Formula & Case & Theory & Remark & Result \\
\hline
gaseous FeH2(CO) & name: carbonyldihydridoiron & ωB97X-D3(BJ) & a ground state's spin is unsure & zero-point energy correction 0.456 eV; minimum harmonic frequency ω_min 110 cm^-1; maximum harmonic vibrational wavenumber 2249 cm^-1 \\
gaseous Mo(allyl)(CO)2⁻ & singlet, anion of: (allyl)dicarbonylmolybdenum & ωB97X-D3(BJ) & - & zero-point energy correction 2.320 eV \\
gaseous SeMe⁻ & singlet, anion of: methylselenium & ωB97X-D3(BJ) & - & zero-point energy correction 0.982 eV; minimum harmonic frequency ω_min 612 cm^-1; maximum harmonic vibrational wavenumber 3092 cm^-1 \\
gaseous YCl⁻ & doublet, anion of: yttrium monochloride & ωB97X-D3(BJ) & - & zero-point energy correction 0.017 eV; vibrational frequency (harmonic) 268 cm^-1 \\
gaseous Sn(OH)⁺ & singlet, cation of: hydroxotin & ωB97X-D3(BJ) & - & zero-point energy correction 0.302 eV \\
gaseous HfF(OH)2⁻ & singlet, anion of: fluorodihydroxohafnium & ωB97X-D3(BJ) & - & zero-point energy correction 0.670 eV; minimum harmonic frequency ω_min 78 cm^-1; maximum harmonic vibrational wavenumber 3770 cm^-1 \\
gaseous GaMe(SiMe3)⁺ & singlet, cation of: methyl(trimethylsilyl)gallium & ωB97X-D3(BJ) & - & zero-point energy correction 4.029 eV \\
gaseous W(NtBu)(NMe2)2⁻ & doublet, anion of: (tert-butylimido)bis(dimethylamido)tungsten & ωB97X-D3(BJ) & - & zero-point energy correction 7.838 eV \\
gaseous SnMe3(GeH3)⁺ & doublet, cation of: (germyl)trimethyltin & ωB97X-D3(BJ) & - & zero-point energy correction 3.569 eV \\
gaseous GeMe3Cl⁻ & doublet, in loosely held pieces, anion of: chlorotrimethylgermane & ωB97X-D3(BJ) & the ion is at best metastable & zero-point energy correction 2.992 eV \\
gaseous AlMe3(NHMe2) & name: (dimethylamine)trimethylaluminium & ωB97X-D3(BJ) & - & zero-point energy correction 5.535 eV \\
gaseous ZnEt(vinyl)⁻ & doublet, anion of: ethyl(vinyl)zinc & ωB97X-D3(BJ) & the ion is at best metastable & zero-point energy correction 2.821 eV \\
gaseous SbHMe2⁺ & doublet, cation of: hydridodimethylantimony & ωB97X-D3(BJ) & - & zero-point energy correction 2.185 eV \\
gaseous GeCl3(OtBu) & name: (tert-butoxy)trichlorogermane & ωB97X-D3(BJ) & - & zero-point energy correction 3.583 eV \\
gaseous ZnMe2(py)⁻ & doublet, anion of: dimethyl(pyridine)zinc & ωB97X-D3(BJ) & - & zero-point energy correction 4.259 eV \\
gaseous Ta(O)Me3 & name: trimethyloxotantalum & ωB97X-D3(BJ) & - & zero-point energy correction 2.900 eV \\
gaseous GeCl3(NCO) & name: trichloro(isocyanato)germane & ωB97X-D3(BJ) & - & zero-point energy correction 0.500 eV; minimum harmonic frequency ω_min 14 cm^-1; maximum harmonic vibrational wavenumber 2356 cm^-1 \\
gaseous CF2BrCF2Br⁻ & doublet, anion of: 1,2-dibromotetrafluoroethane & ωB97X-D3(BJ) & - & zero-point energy correction 0.599 eV; minimum harmonic frequency ω_min 46 cm^-1; maximum harmonic vibrational wavenumber 1366 cm^-1 \\
gaseous c-C4F6⁻ & doublet, anion of: hexafluorocyclobutene & ωB97X-D3(BJ) & - & zero-point energy correction 1.009 eV \\
gaseous SnMe3(OH)⁺ & doublet, cation of: hydroxotrimethyltin & ωB97X-D3(BJ) & - & zero-point energy correction 3.260 eV \\
gaseous Sn(allyl)2⁺ & doublet, rearranged, cation of: bis(allyl)tin & ωB97X-D3(BJ) & - & zero-point energy correction 3.772 eV \\
gaseous RuF2(CO)⁺ & quartet, cation of: carbonyldifluororuthenium & ωB97X-D3(BJ) & - & zero-point energy correction 0.335 eV; minimum harmonic frequency ω_min 100 cm^-1; maximum harmonic vibrational wavenumber 2360 cm^-1 \\
gaseous SiCl2Br⁻ & singlet, anion of: bromodichlorosilyl radical & ωB97X-D3(BJ) & - & zero-point energy correction 0.101 eV \\
gaseous Pd(allyl)⁺ & singlet, cation of: (allyl)palladium & ωB97X-D3(BJ) & - & zero-point energy correction 1.945 eV \\
gaseous Ti(MeCp)I3⁺ & doublet, rearranged, cation of: triiodo(methylcyclopentadienyl)titanium & ωB97X-D3(BJ) & - & zero-point energy correction 3.172 eV \\
gaseous B(SiH3)2 & name: bis(silyl)boron & ωB97X-D3(BJ) & - & zero-point energy correction 1.404 eV \\
gaseous AuMe⁻ & doublet, anion of: methylgold & ωB97X-D3(BJ) & - & zero-point energy correction 0.927 eV; minimum harmonic frequency ω_min 453 cm^-1; maximum harmonic vibrational wavenumber 3087 cm^-1 \\
gaseous SnH3F & name: fluorotrihydridotin & ωB97X-D3(BJ) & - & zero-point energy correction 0.612 eV; minimum harmonic frequency ω_min 513 cm^-1; maximum harmonic vibrational wavenumber 2024 cm^-1 \\
gaseous Zr(tBu)Cl3 & name: (tert-butyl)trichlorozirconium & ωB97X-D3(BJ) & - & zero-point energy correction 3.372 eV \\
gaseous TaPhF4 & name: tetrafluoro(phenyl)tantalum & ωB97X-D3(BJ) & - & zero-point energy correction 2.740 eV \\
gaseous GaCl2(OSiH3)⁻ & doublet, anion of: dichloro(siloxo)gallium & ωB97X-D3(BJ) & - & zero-point energy correction 0.856 eV; minimum harmonic frequency ω_min 30 cm^-1; maximum harmonic vibrational wavenumber 2200 cm^-1 \\
gaseous AlMe2(OH2) & name: aquadimethylaluminium & ωB97X-D3(BJ) & - & zero-point energy correction 2.603 eV \\